| compound | symmetry | system | functional | remark | result |
|---|---|---|---|---|---|
| Li₂ZrS₃ | C2/m, no. 12 | - | hybrid DFT (HSE06) | - | computed direct gap E_g^dir 2.36 eV; computed E_g (with SOC) 2.28 eV |
| CsIrTaO₆ | Imma, no. 74 | (101) facet | DFT (r2SCAN) | may be polar | surface formation energy 0.88 J m⁻² |
| CuSbTe₂ | P6₃mc, no. 186 | - | DFT (r2SCAN) | - | formation energy per atom -0.07 eV atom⁻¹ |
| PbSn₃Se₄ | Pm, no. 6 | temperature: 300 | r²SCAN+rVV10 | - | κ_L along the highest-κ direction at 300 K (r2SCAN, BTE) 1.93 W m⁻¹ K⁻¹; κ_L (avg., isotopically pure, 300 K, r2SCAN-BTE) 1.23 W m⁻¹ K⁻¹; four-phonon scattering rate of heat-carrying phonons normalized to their total rate at 300 K (Boltzmann equation, r2SCAN functional) 12.1 %; Λ_50 at 300 K (phonon BTE, r2SCAN) 10.6 nm; r2SCAN-BTE κ_l ∥ a at 300 K 0.61 W m⁻¹ K⁻¹; κ_ph(300 K) parallel to b from the Peierls–Boltzmann equation at the r²SCAN level 1.93 W m⁻¹ K⁻¹ |